Crystal & Symmetry & Method & Mean distance d$_{avg}$ of the 10 nearest atoms from the Zn site [Å] \\
\hline
ZnGa$_{3}$Ca$_{2}$ & No. 8 & DFT (r2SCAN) & 2.972 \\